First-principles data

Within WC, MnAl (manganese aluminum) (space group Cmcm) is found to have a net moment of 1.3 μB/atom. Within HSE06+SOC, CuGdO<sub>2</sub> (space group P6<sub>3</sub>/mmc) is found to have a net moment of 1.7 μB/atom.